Compound & Symmetry & Functional & Result \\
\hline
orthorhombic Ti-Cu-Ga compound Ti$_3$Cu$_4$Ga$_4$ & Immm, no. 71 & DFT (r2SCAN) & bulk elastic modulus 134 GPa \\
monoclinic sodium lithium copper bromide NaLiCuBr$_3$ & P2$_1$/m, no. 11 & DFT (r2SCAN) & shortest Cu–Br distance 2.48 angstrom; shortest Li–Br distance 2.62 angstrom; shortest Na–Br distance 2.90 angstrom \\
hexagonal EuSnSi$_3$O$_9$ & P$\bar{6}$c2, no. 188 & DFT (r2SCAN) & Sn 5p PDOS per atom integrated over occupied states 0.9; DOS-weighted average of E − E$_{VBM}$ over occupied Sn 5p states -8.52 eV; Si 3p PDOS per atom integrated over occupied states 0.9; DOS-weighted average of E − E$_{VBM}$ over occupied Si 3p states -8.54 eV; O 2p PDOS per atom integrated over occupied states 5.0; DOS-weighted average of E − E$_{VBM}$ over occupied O 2p states -6.74 eV \\
tetragonal Ti-Rh-Ir compound TiRhIr$_2$ & P4/mmm, no. 123 & DFT (r2SCAN) & bare conduction-electron plasma energy E$_p$ 6.14 eV; minimum unscreened ħω_p over polarizations 5.60 eV; lowest-energy plasmon 12.08 eV; solar absorptance of an opaque sample 35 %; daylight transmission at 10 nm thickness 8 %; width of the energy range where the principal components of Re ε differ in sign 0.00 eV \\